Relaxed structures from a DFT study of interstitial O near the interface of amorphous HfO2 on amorphous Al2O3

They can include metastable forms and reference structures, such as a clean host or a free molecule. Learned potentials proposed many of the starting structures, and made any amorphous part.

A periodic cell (Al52Hf40O159, charge +2), relaxed in r2SCAN:
251
Lattice="11 0 0 0 11 0 0 0 23.3476" pbc="T T T"
O 0.763 4.521 0.146
Al 3.327 7.161 0.054
Hf 0.069 6.561 0.217
Hf 1.188 9.509 0.354
O 2.428 0.172 0.535
Hf 4.7 2.292 0.451
O 9.681 3.114 0.533
O 3.761 5.455 0.564
O 7.123 7.278 0.606
Hf 8.185 1.866 0.824
Hf 4.537 9.992 0.986
O 10.08 8.228 1.136
Hf 8.109 8.943 1.103
O 1.694 7.612 1.276
O 4.44 7.802 1.358
O 8.589 10.985 1.442
O 7.546 4.998 1.575
O 0.976 1.929 1.667
Hf 5.449 5.792 1.782
O 6.328 9.8 1.81
O 5.108 3.74 1.949
O 4.444 1.115 2.009
Hf 0.112 3.767 2.125
O 10.295 5.713 2.051
O 0.871 9.874 2.356
Hf 2.32 0.67 2.718
O 7.114 1.772 2.651
O 3.444 9.896 2.663
O 1.735 4.357 2.985
Hf 3.036 7.939 3.113
Hf 10.842 8.149 3.07
O 8.489 9.04 3.154
Hf 8.499 5.286 3.339
Hf 7.386 10.869 3.34
O 4.09 6.251 3.415
O 6.678 6.509 3.425
O 9.577 3.49 3.503
Hf 5.281 2.569 3.647
O 1.362 7.023 3.797
O 3.463 1.737 4.099
O 9.531 6.979 4.169
O 7.089 3.971 4.274
O 8.973 0.506 4.444
O 1.225 0.811 4.398
O 4.482 4.147 4.562
Hf 2.603 5.113 4.558
Hf 7.576 7.975 4.718
O 6.395 9.748 4.733
O 10.892 9.039 4.913
Hf 8.414 2.466 4.961
O 3.305 8.452 5.005
O 6.457 1.552 5.15
Hf 5.791 5.579 5.304
Hf 10.749 10.995 5.404
O 1.869 3.489 5.545
O 7.873 6.008 5.547
O 5.874 7.553 5.845
Hf 2.587 1.527 5.989
Hf 4.732 9.235 6.044
O 4.163 0.179 6.144
O 10.311 1.985 6.089
O 10.202 5.082 6.119
Hf 10.663 7.162 6.063
O 1.441 6.022 6.174
O 8.627 8.631 6.247
O 3.958 5.719 6.465
O 4.25 2.664 6.71
O 8.236 3.164 6.818
O 1.419 10.92 6.765
Hf 0.788 4.107 7.108
Hf 5.668 1.249 7.187
O 6.336 4.906 7.154
Hf 8.455 5.11 7.297
O 1.011 8.18 7.364
O 9.929 10.618 7.377
O 7.753 0.832 7.497
Hf 7.974 9.853 7.622
Hf 2.646 6.913 7.661
O 5.934 10.114 7.72
O 1.614 2.315 7.804
O 9.678 6.925 7.812
Hf 4.614 4.213 7.904
O 3.838 8.592 7.884
Hf 9.502 1.786 7.972
O 2.263 4.934 8.307
Hf 0.678 9.944 8.328
O 10.131 3.814 8.442
O 5.997 2.688 8.711
O 4.07 0.84 8.777
O 8.187 5.602 9.321
O 4.484 5.905 9.308
O 0.013 0.802 9.358
Hf 4.406 9.952 9.399
O 3.661 3.205 9.458
O 8.483 9.335 9.45
Hf 2.152 1.62 9.651
O 2.108 6.946 9.728
O 2.183 10.258 9.661
Hf 9.361 7.287 9.788
O 8.822 2.091 9.895
O 0.026 8.547 9.901
O 5.987 8.549 10.05
Hf 9.142 4.084 10.385
Hf 2.875 4.917 10.373
O 5.873 0.093 10.51
Hf 5.195 2.156 10.521
O 1.48 3.543 10.561
Hf 4.894 7.112 10.849
O 10.281 5.856 10.942
Hf 1.729 8.33 11.079
O 3.711 8.813 11.056
Hf 7.287 9.782 11.12
Hf 10.101 1.085 11.239
O 3.513 1.365 11.245
O 4.718 4.118 11.414
O 8.403 7.878 11.521
O 1.124 1.315 11.602
O 7.678 4.101 11.631
O 10.202 3.019 11.815
O 10.714 9.773 11.809
O 8.235 0.451 11.887
O 3.239 6.323 11.934
O 6.238 6.386 12.117
Al 0.918 3.184 12.179
Al 6.152 4.539 12.302
O 9.835 9.205 12.521
O 6.111 2.259 12.606
Al 2.586 1.103 12.727
Al 10.708 6.115 12.654
O 1.01 7.363 12.737
Al 7.5 7.291 13.012
O 6.831 9.094 12.995
O 0.793 4.766 13.05
Al 7.734 1.599 13.15
O 9.019 6.08 13.433
O 1.899 10.503 13.401
O 10.224 0.908 13.47
O 2.068 2.718 13.485
O 4.1 0.568 13.62
Al 2.687 6.64 13.635
O 6.567 4.558 14.027
O 3.426 8.238 14.046
Al 5.362 1.625 14.117
O 8.632 2.838 14.069
Al 8.32 4.572 14.198
Al 3.456 10.029 14.341
Al 0.413 10.869 14.291
O 6.841 0.617 14.396
O 4.343 5.902 14.441
Al 6.737 9.852 14.61
Al 1.464 4.093 14.709
O 6.758 7.27 14.751
Al 10.152 2.15 14.883
Al 4.853 7.581 15.021
O 1.913 5.86 15.089
Al 5.283 4.648 15.219
O 10.724 3.876 15.293
O 5.126 9.513 15.284
O 10.667 9.651 15.264
O 0.715 1.238 15.38
O 5.054 2.833 15.414
O 8.075 9.279 15.629
O 3.036 10.873 15.85
O 8.388 5.178 15.886
Al 8.094 7.45 15.978
O 2.351 3.277 16.062
O 9.315 1.232 16.152
Al 2.216 1.43 16.188
O 9.862 7.134 16.212
Al 9.19 10.441 16.414
Al 10.186 5.223 16.482
Al 10.97 8.477 16.569
O 4.266 7.371 16.686
Al 2.232 6.304 16.829
O 5.783 4.948 16.928
Al 4.309 10.348 17.065
Al 5.419 2.428 17.184
O 1.568 7.975 17.166
O 5.285 0.754 17.351
O 7.155 2.894 17.358
Al 7.558 4.686 17.386
O 0.672 5.565 17.367
O 7.29 7.218 17.538
Al 8.382 1.669 17.564
O 10.271 9.747 17.664
O 7.957 10.979 17.693
O 2.572 1.631 17.855
Al 2.528 3.473 17.851
O 3.156 5.25 17.948
Al 5.542 7.652 17.858
O 9.571 4.407 17.982
O 5.476 9.367 18.075
O 2.923 10.116 18.249
O 4.387 3.232 18.47
Al 4.867 5.027 18.525
Al 2.086 8.695 18.715
Al 6.83 10.25 18.779
O 1.15 3.595 18.982
O 9.066 2.075 19.108
Al 0.117 5.086 19.06
O 7.584 5.154 19.104
O 5.291 6.624 19.233
Al 2.677 0.544 19.326
Al 7.974 6.995 19.321
Al 10.668 10.431 19.258
O 9.704 6.903 19.511
O 0.836 0.687 19.55
Al 8.801 3.858 19.604
O 7.614 8.861 19.569
O 0.64 9.028 19.677
O 1.087 6.286 20
O 3.03 7.952 19.975
O 6.681 0.452 20.136
Al 0.98 2.351 20.225
O 5.344 4.471 20.33
O 2.725 2.021 20.373
Al 3.961 3.237 20.446
O 9.429 10.822 20.411
Al 8.249 1.308 20.549
Al 10.976 7.597 20.466
O 10.25 4.236 20.562
O 3.767 10.666 20.588
Al 2.663 6.343 20.81
O 7.825 3.075 20.884
Al 5.704 6.115 21.045
O 2.964 4.569 21.148
O 7.267 6.974 21.068
Al 3.964 8.906 21.181
Al 5.276 0.331 21.293
Al 7.236 8.72 21.284
O 5.063 2.267 21.456
O 5.648 9.382 21.586
Al 6.379 3.515 21.686
O 4.308 6.994 21.752
O 0.461 2.43 21.929
O 0.089 8.12 22.17
Al 9.54 10.668 22.161
O 8.488 1.058 22.323
Al 10.374 3.88 22.363
O 6.353 5.12 22.492
O 1.948 6.384 22.476
O 8.41 9.329 22.452
O 9.461 5.561 22.721
O 3.111 8.962 22.832
Al 2.517 4.573 22.93
O 0.095 10.974 22.889
O 5.194 0.405 23.06
O 2.83 2.811 23.249
Al 1.349 1.557 23.275
O 6.633 2.736 23.322
Al 7.8 5.767 23.311

A periodic cell (Al52Hf40O159, charge +1, net moment 1 μB), relaxed in r2SCAN:
251
Lattice="11 0 0 0 11 0 0 0 23.3476" pbc="T T T"
Al 3.31 7.153 0.037
O 0.753 4.504 0.151
Hf 0.048 6.54 0.256
Hf 1.197 9.489 0.324
Hf 4.697 2.272 0.435
O 2.427 0.155 0.536
O 9.671 3.068 0.512
O 3.757 5.444 0.545
O 7.088 7.242 0.636
Hf 8.171 1.826 0.807
Hf 4.5 9.985 0.998
Hf 8.043 8.928 1.082
O 1.728 7.603 1.199
O 10.014 8.196 1.151
O 4.41 7.82 1.355
O 8.584 10.963 1.48
O 7.481 4.967 1.596
O 0.982 1.923 1.669
Hf 5.37 5.808 1.843
O 6.302 9.813 1.818
O 4.413 1.114 2.007
O 5.066 3.734 1.957
O 10.185 5.612 2.021
Hf 0.056 3.744 2.135
O 0.847 9.885 2.327
O 7.069 1.752 2.63
Hf 2.337 0.706 2.74
O 3.413 9.907 2.698
O 1.655 4.392 3.009
Hf 2.878 7.97 3.107
Hf 10.634 8.379 3.125
O 8.432 9.024 3.172
Hf 8.447 5.257 3.336
O 3.896 6.255 3.33
Hf 7.372 10.873 3.373
O 9.538 3.458 3.529
O 6.593 6.438 3.503
Hf 5.299 2.603 3.65
O 1.126 7.216 3.736
O 3.48 1.809 4.121
O 9.423 6.967 4.168
O 7.075 3.947 4.344
O 1.25 0.837 4.423
O 8.959 0.532 4.49
O 4.521 4.206 4.601
Hf 2.624 5.063 4.55
Hf 7.472 7.91 4.738
O 6.339 9.711 4.723
Hf 8.384 2.486 5.036
O 3.228 8.406 5.034
O 10.747 9.162 4.98
O 6.452 1.527 5.159
Hf 10.758 0.104 5.473
O 1.868 3.467 5.532
Hf 5.776 5.506 5.617
O 7.794 5.999 5.71
O 5.749 7.517 5.873
O 1.449 6.037 6.015
Hf 10.634 7.173 6.024
Hf 4.665 9.258 6.025
O 4.171 0.226 6.103
Hf 2.633 1.606 6.058
O 10.136 5.092 6.095
O 10.3 2.062 6.175
O 8.553 8.59 6.24
O 3.912 5.596 6.698
O 1.449 0.01 6.801
O 4.299 2.774 6.915
O 8.14 3.172 6.884
Hf 0.67 4.114 7.016
Hf 5.649 1.235 7.203
O 0.976 8.216 7.26
O 9.934 10.608 7.421
O 6.354 5.012 7.527
Hf 8.485 5.101 7.458
O 7.734 0.824 7.553
Hf 2.612 6.937 7.604
Hf 7.95 9.828 7.599
O 5.903 10.091 7.692
O 1.638 2.415 7.833
O 9.694 6.921 7.829
O 3.731 8.677 7.863
Hf 9.45 1.79 8.071
Hf 0.729 9.95 8.326
O 10.097 3.798 8.4
Hf 4.743 4.148 8.404
O 1.472 5.38 8.398
O 3.972 0.811 8.74
O 5.952 2.506 8.825
O 3.973 6.045 9.313
O 0.026 0.807 9.367
O 8.417 9.165 9.369
Hf 4.351 9.909 9.435
O 8.423 5.487 9.501
Hf 2.225 1.672 9.636
O 3.185 3.574 9.662
Hf 9.489 7.309 9.809
O 2.18 10.374 9.752
O 1.99 7.412 9.856
O 0.139 8.617 9.872
O 8.881 2.186 9.982
O 5.843 8.448 10.051
Hf 2.109 5.232 10.294
O 0.794 3.735 10.532
Hf 9.569 4.054 10.516
O 5.923 10.956 10.463
Hf 5.548 1.97 10.751
O 5.562 4.056 10.789
Hf 4.669 7.074 10.92
O 10.573 6.017 10.98
Hf 7.325 9.609 11.098
O 3.65 8.843 11.183
Hf 10.199 0.882 11.286
O 3.7 1.548 11.254
O 8.093 7.535 11.382
Hf 1.549 8.96 11.422
O 1.282 1.462 11.608
O 9.23 8.453 11.708
O 8.267 0.31 11.76
O 3.144 6.045 11.943
O 8.246 4.419 12.046
O 10.164 2.728 12.127
Al 6.503 4.636 12.108
O 6.116 6.405 12.136
O 0.003 10.156 12.07
Al 0.868 3.197 12.238
O 6.438 2.141 12.62
Al 2.739 1.241 12.74
Al 10.725 6.32 12.75
O 1.096 7.493 12.836
O 6.904 9.018 13.013
O 0.655 4.819 13.076
Al 7.418 7.232 13.101
O 2.137 10.438 13.185
Al 8.115 1.354 13.293
O 2.245 2.946 13.363
O 4.23 0.657 13.645
O 9.045 6.326 13.556
Al 2.708 6.628 13.617
O 9.822 0.736 13.672
O 6.598 4.573 13.9
Al 0.327 10.678 13.871
Al 8.386 4.531 14.001
O 3.528 8.202 13.989
Al 5.612 1.588 14.131
O 8.621 2.796 14.296
Al 3.582 10.025 14.265
O 6.992 0.488 14.453
O 4.352 5.86 14.456
Al 1.52 4.11 14.681
Al 6.833 9.731 14.655
O 6.721 7.256 14.809
O 0.879 1.2 14.861
Al 10.218 2.11 14.905
Al 4.865 7.527 15.03
Al 5.367 4.614 15.142
O 1.937 5.859 15.074
O 10.819 9.632 15.203
O 10.821 3.818 15.317
O 5.176 9.493 15.27
O 5.207 2.799 15.379
O 8.207 9.178 15.621
O 8.429 5.193 15.806
O 3.06 10.803 15.778
Al 8.197 7.31 15.932
Al 2.19 1.346 16.039
O 2.388 3.202 15.99
O 9.972 7.079 16.213
O 9.656 1.206 16.321
Al 10.243 5.181 16.441
Al 9.32 10.408 16.355
Al 0.058 8.45 16.5
O 4.278 7.335 16.689
Al 2.282 6.263 16.819
O 5.842 4.891 16.883
Al 4.331 10.307 17.01
Al 5.504 2.388 17.151
O 1.62 7.922 17.158
O 5.307 0.715 17.337
O 7.247 2.843 17.349
Al 7.629 4.652 17.333
O 0.727 5.5 17.353
O 7.348 7.163 17.507
Al 8.517 1.652 17.562
O 10.347 9.688 17.631
O 8.012 10.974 17.601
O 2.489 1.547 17.747
Al 2.536 3.388 17.784
Al 5.596 7.611 17.821
O 9.591 4.372 17.942
O 3.192 5.17 17.904
O 5.517 9.33 18.015
O 2.954 10.069 18.208
O 4.412 3.157 18.414
Al 4.903 4.969 18.464
Al 2.112 8.655 18.695
Al 6.859 10.257 18.688
O 1.168 3.539 18.951
Al 0.159 5.041 19.032
O 9.128 2.048 19.137
O 7.613 5.117 19.073
O 5.31 6.576 19.186
Al 10.689 10.371 19.236
Al 2.683 0.506 19.256
Al 8.003 6.969 19.281
O 0.852 0.631 19.55
O 9.723 6.882 19.518
O 7.641 8.865 19.504
Al 8.818 3.836 19.592
O 0.676 8.986 19.685
O 1.115 6.25 19.974
O 3.058 7.915 19.953
O 6.7 0.43 20.092
Al 0.995 2.302 20.199
O 2.749 1.989 20.293
O 5.357 4.43 20.281
Al 3.977 3.206 20.398
O 9.447 10.774 20.394
Al 8.264 1.274 20.535
O 10.267 4.228 20.548
Al 0.003 7.554 20.467
O 3.775 10.642 20.548
Al 2.688 6.308 20.792
O 7.845 3.041 20.877
Al 5.72 6.09 20.995
O 7.263 6.98 21.011
O 2.985 4.53 21.134
Al 7.247 8.722 21.21
Al 3.979 8.886 21.15
Al 5.284 0.301 21.261
O 5.068 2.239 21.436
O 5.663 9.373 21.542
Al 6.387 3.488 21.653
O 4.322 6.966 21.732
O 0.479 2.411 21.911
Al 9.545 10.619 22.14
O 0.079 8.093 22.183
O 8.477 1.002 22.316
Al 10.376 3.868 22.348
O 6.386 5.096 22.427
O 1.94 6.349 22.445
O 8.386 9.301 22.442
O 9.442 5.54 22.729
O 3.118 8.96 22.794
Al 2.51 4.559 22.91
O 0.086 10.954 22.884
O 5.175 0.377 23.044
O 2.829 2.794 23.24
Al 1.35 1.545 23.275
O 6.626 2.72 23.311
Al 7.775 5.726 23.336

A periodic cell (Al52Hf40O159, charge +2), relaxed in r2SCAN:
251
Lattice="11 0 0 0 11 0 0 0 23.3476" pbc="T T T"
Al 3.302 7.154 0.044
O 0.744 4.503 0.151
Hf 0.045 6.538 0.248
Hf 1.188 9.485 0.327
Hf 4.689 2.269 0.433
O 9.662 3.071 0.513
O 2.423 0.149 0.557
O 3.751 5.445 0.553
O 7.074 7.238 0.643
Hf 8.166 1.826 0.805
Hf 4.487 9.986 1.008
O 10.012 8.201 1.143
Hf 8.039 8.923 1.072
O 1.719 7.603 1.215
O 4.396 7.824 1.367
O 8.574 10.96 1.482
O 7.479 4.971 1.597
O 0.968 1.913 1.676
Hf 5.371 5.809 1.831
O 6.297 9.809 1.812
O 4.411 1.116 2.016
O 5.065 3.735 1.958
O 10.186 5.622 2.029
Hf 0.046 3.739 2.121
O 0.849 9.878 2.34
O 7.08 1.755 2.648
Hf 2.33 0.702 2.745
O 3.423 9.907 2.739
O 1.66 4.372 2.987
Hf 2.881 7.97 3.124
Hf 10.642 8.354 3.109
O 8.432 9.014 3.166
Hf 8.447 5.256 3.332
O 3.903 6.256 3.337
Hf 7.37 10.861 3.351
O 9.532 3.458 3.524
O 6.588 6.437 3.513
Hf 5.297 2.602 3.643
O 1.134 7.197 3.742
O 3.478 1.807 4.13
O 9.424 6.967 4.177
O 7.068 3.947 4.345
O 1.254 0.828 4.44
O 8.956 0.521 4.484
Hf 2.613 5.056 4.519
O 4.512 4.199 4.598
Hf 7.473 7.914 4.735
O 6.325 9.707 4.705
Hf 8.381 2.478 5.018
O 10.753 9.146 4.971
O 3.221 8.349 5.093
O 6.447 1.533 5.179
Hf 10.74 0.09 5.451
O 1.86 3.475 5.539
Hf 5.778 5.509 5.586
O 7.8 5.993 5.702
O 5.756 7.52 5.886
O 1.442 6.036 5.996
Hf 10.624 7.171 6.013
Hf 4.676 9.266 6.018
O 4.171 0.232 6.138
Hf 2.636 1.622 6.052
O 10.138 5.08 6.097
O 10.299 2.046 6.164
O 8.552 8.601 6.242
O 3.914 5.581 6.691
O 1.478 0 6.806
O 4.292 2.776 6.922
O 8.143 3.154 6.878
Hf 0.677 4.132 7.027
Hf 5.67 1.246 7.197
O 0.948 8.222 7.275
Hf 8.473 5.081 7.438
O 9.963 10.602 7.414
O 6.347 5.028 7.513
Hf 2.633 6.956 7.514
O 7.751 0.806 7.576
Hf 7.975 9.814 7.628
O 5.918 10.086 7.694
O 1.632 2.414 7.844
O 9.674 6.905 7.822
O 3.711 8.701 7.862
Hf 9.47 1.778 8.056
Hf 0.788 9.985 8.296
O 10.099 3.792 8.402
Hf 4.729 4.167 8.379
O 1.441 5.462 8.397
O 4.018 0.847 8.813
O 5.971 2.542 8.801
O 3.843 6.149 9.293
O 0.041 0.779 9.377
O 8.545 9.162 9.389
Hf 4.377 9.917 9.428
O 8.408 5.467 9.502
O 3.176 3.629 9.643
Hf 2.219 1.707 9.67
Hf 9.465 7.208 9.796
O 2.192 10.382 9.774
O 1.681 7.609 9.885
O 0.389 8.335 9.914
O 8.902 2.155 9.982
O 5.892 8.438 10.021
Hf 2.057 5.25 10.283
O 0.837 3.669 10.512
Hf 9.565 4.011 10.519
O 5.947 10.947 10.486
Hf 5.532 1.972 10.708
O 5.543 4.077 10.766
O 10.614 5.951 10.949
Hf 4.703 7.07 10.896
Hf 7.364 9.599 11.09
O 3.702 8.836 11.161
Hf 10.211 0.883 11.295
O 3.688 1.611 11.276
O 8.124 7.519 11.377
O 1.284 1.447 11.649
Hf 1.648 9.02 11.594
O 9.312 8.375 11.685
O 8.289 0.293 11.761
O 3.115 6.107 11.894
O 8.24 4.398 12.025
O 10.178 2.741 12.124
Al 6.498 4.614 12.098
O 6.137 6.395 12.12
O 0.021 10.146 12.059
Al 0.884 3.2 12.248
O 6.435 2.149 12.586
Al 10.726 6.321 12.732
Al 2.752 1.273 12.767
O 1.087 7.503 12.859
O 6.955 9.01 12.998
O 0.688 4.834 13.052
Al 7.432 7.213 13.098
O 2.152 10.432 13.209
Al 8.114 1.357 13.279
O 2.255 2.959 13.379
O 9.054 6.298 13.534
O 4.234 0.661 13.645
Al 2.726 6.611 13.616
O 9.835 0.748 13.654
O 6.599 4.57 13.89
Al 0.316 10.692 13.892
Al 8.386 4.528 14.001
O 3.523 8.208 13.963
Al 5.618 1.602 14.112
O 8.62 2.792 14.284
Al 3.614 10.03 14.289
O 6.992 0.491 14.427
O 4.358 5.866 14.419
Al 6.846 9.733 14.638
Al 1.525 4.116 14.694
O 6.729 7.251 14.797
O 0.885 1.202 14.863
Al 10.215 2.118 14.906
Al 4.871 7.534 15.014
Al 5.366 4.619 15.133
O 1.949 5.858 15.076
O 5.189 9.484 15.236
O 10.815 9.634 15.204
O 10.817 3.828 15.297
O 5.204 2.804 15.365
O 8.204 9.183 15.622
O 8.425 5.193 15.799
O 3.069 10.808 15.787
Al 8.191 7.318 15.939
O 2.382 3.201 16
Al 2.188 1.348 16.055
O 9.965 7.084 16.206
O 9.648 1.208 16.313
Al 10.236 5.187 16.439
Al 9.31 10.41 16.368
Al 0.054 8.451 16.504
O 4.28 7.333 16.669
Al 2.279 6.267 16.825
O 5.834 4.892 16.875
Al 4.316 10.326 17.043
Al 5.5 2.397 17.145
O 1.618 7.926 17.161
O 5.309 0.723 17.339
O 7.243 2.847 17.336
Al 7.624 4.654 17.328
O 0.721 5.504 17.347
O 7.338 7.164 17.504
Al 8.509 1.657 17.56
O 10.344 9.69 17.632
O 8.007 10.977 17.604
O 2.49 1.547 17.758
Al 2.537 3.391 17.794
Al 5.587 7.614 17.816
O 9.584 4.375 17.936
O 3.189 5.175 17.908
O 5.508 9.334 18.009
O 2.94 10.074 18.221
O 4.41 3.161 18.414
Al 4.901 4.972 18.465
Al 2.101 8.656 18.704
Al 6.851 10.26 18.689
O 1.163 3.544 18.951
Al 0.152 5.044 19.029
O 9.115 2.052 19.136
O 7.602 5.116 19.068
O 5.304 6.58 19.185
Al 10.683 10.376 19.239
Al 2.671 0.51 19.273
Al 7.992 6.968 19.281
O 9.713 6.88 19.515
O 7.628 8.863 19.501
O 0.841 0.638 19.556
Al 8.81 3.838 19.591
O 0.665 8.989 19.69
O 1.107 6.253 19.976
O 3.051 7.917 19.959
O 6.692 0.431 20.095
Al 0.985 2.311 20.204
O 2.74 1.997 20.302
O 5.351 4.433 20.285
Al 3.972 3.21 20.405
O 9.437 10.776 20.393
Al 8.256 1.277 20.536
O 10.263 4.226 20.545
Al 10.992 7.555 20.466
O 3.764 10.644 20.559
Al 2.679 6.309 20.797
O 7.842 3.045 20.884
Al 5.709 6.093 20.999
O 7.256 6.978 21.016
O 2.979 4.533 21.142
Al 7.238 8.723 21.207
Al 3.971 8.887 21.157
Al 5.278 0.3 21.267
O 5.061 2.241 21.445
O 5.655 9.374 21.545
Al 6.381 3.491 21.657
O 4.314 6.969 21.74
O 0.47 2.411 21.916
Al 9.542 10.62 22.137
O 0.076 8.093 22.183
O 8.472 1.002 22.318
Al 10.367 3.866 22.343
O 6.372 5.097 22.436
O 8.383 9.299 22.439
O 1.933 6.35 22.454
O 9.436 5.54 22.73
O 3.108 8.961 22.804
Al 2.504 4.558 22.915
O 0.083 10.954 22.888
O 5.162 0.374 23.051
O 2.818 2.791 23.249
Al 1.34 1.539 23.28
O 6.62 2.719 23.317
Al 7.768 5.727 23.331
